Simulation summary

Crystal  Symmetry  Case  Functional  Remark  Result  observed
chalcopyrite ZnGeP2  I-42d  -  HSE06 hybrid DFT  -  calculated smallest direct gap 2.061 eV  smallest direct gap = 2.37 eV (chalcopyrite, 298 K)
ordered Ta₀.₇₅Nb₀.₂₅  Fm3̄m  -  PET-OMAD-S (machine-learned potential)  without LO-TO splitting  highest zone-center phonon 183 cm-1  -
Cu₃SrBa₂O₆  C2/m  -  DFT (PBEsol)  -  density of states within about 0.4 eV of the Fermi level 0.276 states/eV per atom; shear modulus (Hill average) 63.02 GPa; Young's modulus (Hill average) 159.7 GPa; highest zone-centre vibration of the computed cell 465.3 cm⁻¹; energy of mixing from SrCuO2 and BaCuO2 in the P4/mmm structure 10.17 meV/atom; Poisson's ratio (Hill average) 0.267  -
Al₃Ga₂InSb₆  P3m1  (112̄0) plane strained biaxially by +2%  DFT (PBEsol)  without LO-TO splitting  highest zone-center phonon 308 cm-1  -
PtLaSbO₆  P312  -  r2SCAN meta-GGA  -  static dielectric constant 13  -
RbAu3S2  P-3m1  -  DFT (PBEsol)  -  volume 27 Å³/atom  -
ordered W₀.₅Mo₀.₅O₂  R3m  -  TASK  -  hole mass (harmonic mean over directions) 0.494 m_e  -
Zn2ZrTiN4  P2/m  -  DFT (PBEsol)  doubtful  hole mass (harmonic mean over directions) 0.578 m_e  -
Rh3Cu2In  P4/mmm  -  DFT (PBEsol)  -  formation energy 0.0 eV/atom  -
hafnium nitride iodide (HfNI)  P4/nmm  using the ThNI cell parameters  r2SCAN+D3(BJ)  -  mean distance to the nearest neighbour 2.626 Å; mean distance from the Hf site to its 4 nearest neighbours 2.189 Å  -
Fe₂O₅  C2/m  -  HSE06 hybrid DFT  not the ground state  calculated band gap 0.0 eV  -
Ga₅RuSc  P4/mmm  -  PET-OMat-S (machine-learned potential)  -  bulk modulus 91 GPa  -
LiMg₅  P6̄2m  -  vdW-DF3-opt1  -  volume 22 Å³/atom  -
chalcopyrite copper gallium telluride  -  under uniaxial strain of -3% in the [110] direction  HSE06 hybrid DFT  -  lattice constant a 5.974 Å; lattice constant c 12.22 Å; density 5.919 g/cm³; mean distance to the nearest neighbour 2.587 Å; shortest distance from Te to its first shell of neighbours 2.574 Å; longest distance from Te to its first shell of neighbours 2.641 Å  unstrained CuGaTe2 (chalcopyrite, I-42d): a = 6.013, c = 11.92 Å, density = 5.87 g/cm³
Ga2AlN2As  P3m1  -  DFT (PBEsol)  without LO-TO splitting  highest zone-center phonon 612 cm-1  -
Ba2Mg  I4/mmm  on the lattice of Ba2Al  r2SCAN meta-GGA  -  lowest optical phonon at the zone centre (negative if imaginary) 61.67 cm⁻¹  -
Pb₃ZrSr₄O₁₂  P1̄  -  r2SCAN meta-GGA  without LO-TO splitting  highest zone-center phonon 691 cm-1  -
kotulskite (palladium monotelluride)  -  under uniaxial strain of +2.4% in the [11̄00] direction, other dimensions fixed  r2SCAN meta-GGA  without LO-TO splitting  highest zone-center phonon 164 cm-1  -
RhCdTlCl₆  P312  -  r2SCAN meta-GGA  -  lowest optical phonon at the zone centre (negative if imaginary) 31.65 cm⁻¹  -
ordered Ca₂Ta₀.₅Nb₀.₅N₃  C2  -  DFT (PBEsol)  doubtful  mean electronic relative permittivity 9.955; long-wavelength refractive index (mean over directions) 3.155  -
CaMgPd2Si2  P-3m1  -  PET-OMAD-S (machine-learned potential)  without LO-TO splitting  highest zone-center phonon 323 cm-1  -
LaFBr₂  P6₃/mmc  under uniaxial strain of +1.5% in the [112̄0] direction  HSE06+D3  doubtful: the cell may not be fully relaxed  calculated smallest direct gap 5.117 eV  -
ordered Mg₀.₂₅Cd₀.₇₅Se₀.₇₅Te₀.₂₅  P3m1  -  MACE-MPA-0 (machine-learned potential)  -  bulk modulus 39 GPa  -
ordered Sc₀.₂₅Al₀.₇₅N  P3m1  -  r2SCAN meta-GGA  -  density 3.322 g/cm³; mean distance to the nearest neighbour 1.912 Å; lattice constant a 3.195 Å; lattice constant c 10.28 Å; mean distance from the Sc site to its 4 nearest neighbours 2.045 Å  -